We ran HSE06//r2SCAN+rVV10 on originally adsorbate-free β-Si3N4(10-10) following uptake of 13.6 Cl atoms nm⁻² (1.32 nm² cell) (remark: a rebuilt layer, which a real surface needn't reach) and found that its valence-band maximum (VBM) of the upper half-slab on the absolute vacuum scale is -6.08 eV and its CBM of the slab's upper half vs. vacuum is -4.50 eV.

We ran HSE06//r2SCAN+rVV10 on AlN(10-10), with one F on each top Al and one H on each top N, after replacing 2.2 N per nm² by 3 F each (0.93 nm² cell) (remark: a rebuilt layer, which a real surface needn't reach) and found that its valence-band maximum (VBM) of the upper half-slab on the absolute vacuum scale is -7.98 eV and its CBM of the slab's upper half vs. vacuum is -3.14 eV.

We ran r2SCAN+rVV10 on amorphous HfO2 with 6.7 OH per nm², after adsorbing 3.3 HF per nm² (1.20 nm² cell) (remark: a rebuilt layer, which a real surface needn't reach; one patch of a glass that a learned potential made) and found that its valence-band maximum (VBM) of the upper half-slab on the absolute vacuum scale is -6.31 eV and its CBM of the slab's upper half vs. vacuum is -1.72 eV.